HSE06@PBE predicts that the magnesium zirconate(11-20) surface [R3c] (8.0-Å-thick slab) has an E_vac − E_VBM of 7.79 eV.

PBEsol+D3(BJ) gives the neutral Ag self-interstitial (Ag_i) in anti-CdI2-type silver subfluoride (27-atom simulation cell, Ag-rich chemical potentials) (remark: doubtful: it includes the strain energy of another functional's geometry) an energy of formation of 2.40 eV.

LDA gives Li2SbAsO6 [R3] (remark: doubtful: it includes the strain energy of another functional's geometry) an energy relative to the composition-weighted average of LiAsO3 and LiSbO3 in their R-3 forms of 8.794 meV atom⁻¹.

r²SCAN gives the titanium orthosilicate(001) surface [P21] (4.8-Å-thick slab) a calculated Eg (direct) of 1.270 eV.

PBEsol gives N substituting for O (next to 2 W) in RuWO5 [Amm2] (under +0.75% of biaxial strain in the (100) plane (on the ordered crystal's own axes), 20% N) a density of states within about 0.4 eV of the Fermi energy of 0.416 states/eV per atom.

LDA predicts that the niobium phosphide(110) surface [I41md] (7.0-Å-thick slab) has a work function Φ of 4.21 eV.

PBEsol gives Al on the Mg site (Al_Mg) in Mg4TeO7 [F-43m] (substituted fraction x = 1/8) (remark: doubtful) a calculated widest band gap in the vicinity of the Fermi level of 0.291 eV.

r2SCAN+rVV10 gives the MgZnSe2(10-10) surface [R-3m] (7.7-Å-thick slab) an E_vac − E_VBM of 5.29 eV.

PBE predicts that the InGaN2(110) surface [I-42d] (6.8-Å-thick slab) has an E_vac − E_VBM of 5.38 eV.

PET-OMAD-S (machine-learned potential) gives a neutral Si vacancy (site 3 of 4) in ZrTiSi4 [Amm2] (30-atom cell, from the pure elements) an energy of formation of 1.76 eV.

HSE06 gives Pb on the Li site (Pb_Li) in lithium hydroxide [P4/nmm] (biaxial ε∥ = -1% on (001), doping level 1/8) a calculated widest band gap in the vicinity of the Fermi level of 1.251 eV, a calculated highest occupied to lowest unoccupied eigenvalue gap of 0.872 eV, a total magnetic moment per cell of 0.996 Bohr magnetons and a largest single-site spin moment (m_max) of 0.397 Bohr magnetons.

r²SCAN gives the tantalum(110) surface [Im-3m] (11.6-Å-thick slab) a mean nearest-neighbour distance of 2.793 Å, an extent of the slab's atomic coordinates along the surface normal of 9.124 Å and a shortest interatomic distance of 2.776 Å.

LDA predicts that the (11-20) surface of GaAlAsSb [P3m1] (6.3 Å film) has an electron affinity (EA) of 4.81 eV.

revPBE predicts that a thin film exposing the (11-20) face of MgZn4S5 (thickness t ≈ 8 Å (ordered-cell indices), O substitution at the outermost S sites) has a calculated energy gap of 1.81 eV.

PBE predicts that the cubic magnesium silicide(111) surface (7.3-Å-thick slab) has an electron affinity (EA) of 2.39 eV.

PBEsol gives neutral interstitial O (O_i) in Al4Hf3C6 [R-3m] (pure-element reservoirs, 52-atom supercell) an energy of formation of -0.68 eV.

HSEsol gives the aluminum nitride(10-10) surface (13.6-Å-thick slab) an electron affinity (EA) of 2.70 eV. In experiments on AlN (P63mc), the electron affinity is 1.9 eV.

PBE gives the neutral Sb self-interstitial (Sb_i) in marcasite-type nickel diantimonide (24-atom simulation cell, Ni-rich chemical potentials) an energy of formation of 2.62 eV.

revPBE predicts that the (100) surface of stishovite (SiO2) [P42/mnm] (6.3 Å film) (remark: doubtful: it includes the strain energy of another functional's geometry) has a surface energy of 0.84 J m⁻². When SiO2 (phase not stated) is measured, the mean surface energy is 0.3 J/m².

Stillinger-Weber (force field) gives Zn4SSeTe2 [P3m1] an average volume per atom of 24.9 Å^3/atom.

RPBE gives a sheet of TaRhTe2S2 (remark: doubtful: it includes the strain energy of another functional's geometry) an E_form of -0.63 eV/atom.

HSE06 gives the (110) surface of Cs2Ga2Br3Cl3 [Fmm2] (7.5 Å film) a calculated energy gap of 3.66 eV.

HSE06 gives AsSbS3 [C2/m] a calculated energy gap of 1.33 eV. In the lab, AsSbS3 (amorphous) shows an optical gap of 1.87 eV (film, 298 K, indirect allowed Tauc fit, after 532 nm laser illumination, optical transmission).

PBEsol predicts that the IrCo3Ni2(10-10) surface [P-3m1] (4.4-Å-thick slab) has a mean nearest-neighbour distance of 2.362 Å, an extent of the slab's atomic coordinates along the surface normal of 3.276 Å and a shortest interatomic distance of 2.315 Å.

r²SCAN gives the (001) surface of diamond cubic Si [Fd-3m] (5.4 Å film, hydrogen-capped) an E_vac − E_VBM of 5.57 eV.

optB88-vdW predicts that PtCuAl4 [R-3m] has a density of states within about 0.4 eV of the Fermi energy of 0.347 states/eV per atom.

PBEsol gives SbFeO3 [R3c] a largest single-site spin moment (m_max) of 3.625 Bohr magnetons.

PET-OMAD-S (machine-learned potential) predicts that a neutral vacant N site (Va_N) (next to 2 Hf, 1 Nb and 3 Ti) in HfTi2NbN4 [P-1] (pure-element reservoirs, 32-atom supercell) has an energy of formation of 2.76 eV.

rVV10 gives the (0001) surface of ω-Zr [P6/mmm] (5.2 Å film) a density of states within about 0.2 eV of the Fermi energy of 1.582 states/eV per atom.

PBEsol predicts that Ir on the Pt site (Ir_Pt) in C1b MnPtSn (12.5% Ir substitution) has a density of states within about 0.4 eV of the Fermi energy of 0.620 states/eV per atom, a spin polarization ratio near the Fermi energy of -13.35 %, a total magnetic moment per cell of 28.17 Bohr magnetons and a largest single-site spin moment (m_max) of 3.615 Bohr magnetons.

PBEsol predicts that a neutral vacant B site (Va_B) (site 1 of 2) in ReRuB4 [P-6m2] (pure-element reservoirs, 24-atom supercell) has an energy of formation of 2.46 eV.

r²SCAN gives the Al4PAs2Sb(11-20) surface [R3m] (4.1-Å-thick slab) an electron affinity (EA) of 3.68 eV.